Simulation summary

Compound & Space group & Case & Theory & Remark & Result \\
\hline
neodymium cobalt silicide NdCoSi$_{3}$ & I4mm & substitutional cerium on the neodymium site, on 1 of 5 sublattice sites & r2SCAN+SOC & doubtful: the cells may be in different spin or electronic states, so their differences needn't come from the stated change & density of states within about 0.4 eV of the Fermi energy 0.527 states/eV per atom; total spin moment per cell 11.93 Bohr magnetons; maximum site-projected spin moment 2.745 Bohr magnetons; maximum magnitude of the site-projected orbital moment 0.593 Bohr magnetons \\
lutetium copper oxide LuCu$_{2}$O$_{4}$ & I4$_{1}$/a & - & DFT-PBEsol & - & density of states within about 0.4 eV of the Fermi energy 0.402 states/eV per atom; spin polarization around the Fermi energy 27.37 %; maximum site-projected spin moment 0.227 Bohr magnetons \\
S$_{6}$Se$_{2}$Sn$_{3}$Ta & Pm & - & HSE06+D3(BJ) & - & density of states within about 0.4 eV of the Fermi energy 0.124 states/eV per atom \\
B2 Mo$_{0.5}$W$_{0.5}$ & Pm-3m & - & MS2 & - & density of states within about 0.4 eV of the Fermi energy 0.516 states/eV per atom; mixing energy relative to Mo and W in the Im-3m structure -12.12 meV atom⁻¹ \\
Rh5Ni2 & I4/mmm & neutral Ni-on-Rh antisite (site 3 of 3), 35-atom cell & r2SCAN+rVV10 & - & density of states within about 0.4 eV of the Fermi energy 1.279 states/eV per atom; spin polarization around the Fermi energy -18.27 %; total spin moment per cell 16.47 Bohr magnetons; maximum site-projected spin moment 0.937 Bohr magnetons \\
CuAl2-type AgIn$_{2}$ & - & substitutional ruthenium on the indium site, 25% Ru doping & DFT (LDA) & - & density of states within about 0.4 eV of the Fermi energy 0.562 states/eV per atom \\
Y$_{2}$VIr$_{3}$ intermetallic & R-3m & - & DFT-PBEsol & - & density of states within about 0.4 eV of the Fermi energy 0.605 states/eV per atom \\
Cu$_{3}$SbSe$_{4}$ & I-42m & substitutional platinum on the antimony site, on 1 of 4 sublattice sites & r2SCAN+D3(BJ) & - & density of states within about 0.4 eV of the Fermi energy 0.367 states/eV per atom \\